Simulation summary

H diffusion along the (10-11)[1-210] symmetric tilt grain boundary in hcp Ru by PBEsol (remark: the same calculation in r2SCAN missed its lab check) -> energy difference between substitutional H and the most stable state of H there 1.74 eV, energy difference between interstitial H and the most stable state of H there 0.00 eV
grain boundary diffusion of H along the Σ7 (321)[-111] symmetric tilt boundary in fcc Rh by r2SCAN (remark: this method missed its lab check) -> energy difference between substitutional H and the most stable state of H there 0.79 eV, energy difference between interstitial H and the most stable state of H there 0.00 eV